Computed values

crystal	symmetry	functional	magnetic moment [Bohr magnetons per atom]
triclinic Ba2Ru7O18	P-1, no. 2	r2SCAN	0.00
Nb8V	I4/mmm	r2SCAN	0.00
triclinic Li7FeO5F	P1, no. 1	r2SCAN+U	0.00
cubic Rb2FeNpO6	Fm-3m, no. 225	r2SCAN+U	0.00
orthorhombic Ni2RhPd	Pmmm, no. 47	r2SCAN	0.77
tetragonal Ti3Mo2	I4/mmm, no. 139	r2SCAN	0.12
CoAuZn6	P4/mmm	r2SCAN	0.00
tetragonal LiFe2F6	P4_2nm, no. 102	r2SCAN+U	0.00
trigonal KCaRu2O8	P-3m1, no. 164	r2SCAN	0.25
orthorhombic Ni2PtUO8	Cmmm, no. 65	r2SCAN+U	0.33
Ba2Cu2SbO6	C2/m	r2SCAN+U	0.09
NaTl2TiF6	I4/mmm	r2SCAN+U	0.10
MgMnB4	Pbam	r2SCAN	0.00
TlNpPuO6	C2/m	r2SCAN+U	0.33
trigonal KHgMnBr6	P-31c, no. 163	r2SCAN+U+rVV10	0.44
orthorhombic LiAuNpTe3	Cmcm, no. 63	r2SCAN+rVV10	0.00